Simulation summary

| Crystal | Space group | System | Method | Remark | Result |
|---|---|---|---|---|---|
| rhombohedral Co3PdSi4 | R3, No. 146 | - | r²SCAN | - | electronic DOS in a window of about ±0.2 eV centered on the Fermi energy 0.407 states/eV per atom |
| hexagonal Co6Ge5SiZr | P6mm, No. 183 | (0001) in-plane biaxial strain of -3% | GGA-PBEsol | - | unit-cell edge length a 4.815 Å; unit-cell edge length c 7.798 Å; mass density 8.867 g cm⁻³; average nearest-neighbor distance 2.423 Å; d_min(Ge–first shell) 2.386 Å; maximum first-shell bond length around germanium 2.679 Å |
| tetragonal O2PbSn | P4/nmm, No. 129 | - | vdW-DF-C09 | - | stiffness matrix element C13 17.57 GPa; stiffness matrix element C33 26.50 GPa; stiffness matrix element C44 20.24 GPa; VRH Poisson's ratio 0.284 |
| monoclinic AsIn4P2Sb | Pm, No. 6 | +1.5% strain applied along the [001] axis | HSE | doubtful: the step to a band edge, which was taken from another method's bands, may not hold here | theoretical band gap Eg 0.00 eV |